Simulation summary

| Formula | Symmetry | Method | Calculated band gap [eV] |
|---|---|---|---|
| Ni$_{3}$Pd$_{2}$GeSi$_{3}$ | Amm2 | DFT-PBEsol | 0.00 |